Calculated properties

Crystal; Symmetry; Functional; Average interband ε₂ between 800 and 2500 nm
Sc2PtGa3; No. 156; r2SCAN meta-GGA; 24
Mn3Ru; No. 63; r2SCAN meta-GGA; 40
Ti3TaRu2; No. 123; r2SCAN meta-GGA; 34
Y3IrAl3SnSi; No. 174; r2SCAN meta-GGA; 12